Simulation summary

Task: estimate the r2SCAN result for Ta migration by the interstitial mechanism in cubic Y2O3 in Ia-3 (path: the lowest for long-range travel, charge +2) (remark: a change of spin could lower the barrier; the supercell may bias an open shell's anisotropy; not checked against measurements).
Answer: ΔP_min, lowest principal value of the transition-state elastic dipole tensor less the orientational average of the ground-state one (P > 0 for expansion) -12.6 eV, ΔP2 (ΔP1 ≤ ΔP2 ≤ ΔP3), principal values of the saddle-point elastic dipole minus the orientation-averaged ground-state dipole, positive = expansive -0.1 eV and largest principal value of the saddle-point elastic dipole tensor relative to the orientationally averaged ground-state dipole tensor (positive for lattice expansion) 14.3 eV